baddeleyite-type hafnia, Hg substituting for Hf, charge -3, spin 1/2, about C1 symmetry, nucleus: O with 3 Hf at 2.06 to 2.12 Å, 2.39 Å from the atom with the most spin; PBEsol on HSE06 geometries (remark: this charge is never the stable one); ¹⁷O isotropic hyperfine coupling constant -85.0 MHz; uniaxial hyperfine constant b of the oxygen-17 nucleus (A∥ = a + 2b) -6.80 MHz; ¹⁷O quadrupole coupling constant 0.39 MHz; local spin population from Voronoi analysis 0.070 electrons
corundum (aluminum oxide), complex formed by Mg substituting for Al and Zn substituting for Al, charge -1, spin 1/2, about C1 symmetry, nucleus: O with 2 Al at 1.86 to 1.97 Å, 1 Mg at 1.98 Å and 1 Zn at 2.08 Å, with the most spin; DD-PBE0 on HSE06 geometries (remark: HSE06, which gave the structure, may spread the hole too far); ¹⁷O isotropic hyperfine coupling constant -45.8 MHz; uniaxial hyperfine constant b of the oxygen-17 nucleus (A∥ = a + 2b) -98.2 MHz; ¹⁷O quadrupole coupling constant -12.3 MHz; local spin population from Voronoi analysis 0.613 electrons